DFT results

compound, case, theory, remark, log10 of the pseudo-first-order rate constant in s⁻¹ at 100 Pa of co-reactant and 200 °C, log10 of the pseudo-first-order rate constant in s⁻¹ at 100 Pa of co-reactant and 300 °C, log10 of the pseudo-first-order rate constant in s⁻¹ at 100 Pa of co-reactant and 400 °C
the gas-phase reaction Al(NEtMe)3 + NH3 → Al(NH2)(NEtMe)2 + HNEtMe, -, transition-state theory on PBE0-D3(BJ), not checked against measurements; the saddle lies below the separated products; the reactants first form a complex; the barrier from the reactants' complex may be much higher, 6.4, 5.6, 5.1
gas-phase reaction Rh(Me-amd)(C2H4)2 + H2 → RhH(C2H4)2 + HMe-amd, "Me-amd: N,N'-dimethylacetamidinato", transition-state theory on PBE0-D3(BJ), not checked against measurements; the saddle lies below the separated products; oxidative addition wasn't searched, -3.7, -2.5, -1.7
the gas-phase reaction SiMe2Cl2 + HF → SiMeFCl2 + CH4, -, transition-state theory on ωB97M(2)//PBE0-D3(BJ), not checked against measurements; the barrier from the reactants' complex may be much higher, -15.2, -12.1, -9.9
gas-phase reaction Si(OH)(OtBu)3 + HF → SiF(OH)(OtBu)2 + tBuOH, -, transition-state theory on r2SCAN-D4//PBE0-D3(BJ), not checked against measurements; the barrier from the reactants' complex may be much higher, -3.3, -2.5, -1.8